Compound & Space group & Case & Method & Remark & Result \\
\hline
TiRhAs & F4̄3m & (1 1 0) facet, 4.1 Å film & r2SCAN & - & E_vac − E_VBM 4.23 eV \\
CmPd₃ & Pm3̄m & - & PBEsol & not the ground state & a-axis length 4.089 Å; theoretical density 13.76 g/cc; mean nearest-neighbour distance 2.891 Å; shortest interatomic distance d_min 2.891 Å \\
NaAuPbTe₂ & P1̄ & strontium at the lead position (Sr(Pb)), 1 in 6 & r2SCAN & - & energy of substitution -2.98 eV \\
YZr2Cu9 & R-3m & neutral Cu vacancy (site 2 of 3), 36-atom cell & HSE12s & - & D(E) averaged from about 0.4 eV below to about 0.4 eV above E_F 0.587 states/eV per atom \\
LaRhPdGa2 & P4/nmm & - & r²SCAN+SOC & - & formation energy from the elements -0.90 eV/atom \\
BaPt₂Al₂ & P4/nmm & - & MACE-MPA-0 (machine-learned potential) & - & bulk modulus K 77 GPa \\
ScCu₂InO₄ & C2/m & strontium at the scandium position (Sr(Sc)), 1 in 4 & r2SCAN & - & cell spin magnetic moment 1 Bohr magnetons; largest on-site spin moment 0.160 Bohr magnetons \\
In₃Al₂P₅ & C2 & (1 0 0) facet, 4.5 Å film & r2SCAN & - & mean nearest-neighbour distance 2.353 Å; z_max − z_min of the slab's atomic positions 3.989 Å; shortest interatomic distance d_min 2.270 Å \\